DFT results

Formula & Symmetry & System & Method & Remark & Result \\
\hline
C1 Nb1 Ti1 & Cm, No. 8 & - & r2SCAN & - & DOS within ~0.4 eV of E$_F$ 0.647 states/eV per atom \\
Zr2Pt2S2Te5Se & Cm & - & rVV10 & - & DOS within ~0.4 eV of E$_F$ 0.292 states/eV per atom; ΔH$_{mix}$ relative to ZrPtSSe$_3$ (Pm) and ZrPtSTe$_3$ (Pm) 21.03 meV atom⁻¹ \\
Ba2 Cd1 Ga6 Mg1 & C222, No. 21 & - & WC & - & DOS within ~0.4 eV of E$_F$ 0.355 states/eV per atom \\
Cu2 Hf1 Rh4 Zr5 & I4mm, No. 107 & +4.5% biaxial (110) strain at constant perpendicular cell length & LDA & - & DOS within ~0.4 eV of E$_F$ 0.960 states/eV per atom \\
Cu10InSn & C2/m & -2.4% biaxial strain in the (010) plane, other dimensions held & LDA & doubtful & DOS within ~0.4 eV of E$_F$ 0.268 states/eV per atom \\
Mn3Co4Ru2Bi3 & Imm2 & - & HSE12s & - & DOS within ~0.4 eV of E$_F$ 0.336 states/eV per atom; spin polarisation near the Fermi level 25.46 %; largest atomic spin magnetic moment 4.427 μB \\
Al1 Fe1 Ru2 & R$\bar{3}$m, No. 166 & - & r2SCAN & - & DOS within ~0.4 eV of E$_F$ 0.555 states/eV per atom; largest normal-mode wavenumber at the simulation cell's Brillouin-zone center 347.4 cm-1; largest atomic spin magnetic moment 3.135 μB \\
TiNb5N6 & R32 & - & OFR2 & - & DOS within ~0.4 eV of E$_F$ 0.332 states/eV per atom \\